First-principles data

As1 Eu1 Fe2 P1 (space group I4mm, tetragonal), -2.4% uniaxial strain along [100], other dimensions held; SevenNet-0 (machine-learned potential); E_strain: 4.561 meV atom⁻¹; uniaxial stress (tension positive): -3.854 GPa
SnSi3Ge4 (space group Amm2), -1% biaxial strain in the (010) plane; PBE; E_strain: 2.053 meV atom⁻¹; direction-averaged in-plane stress σ_ip (positive for tension): -1.397 GPa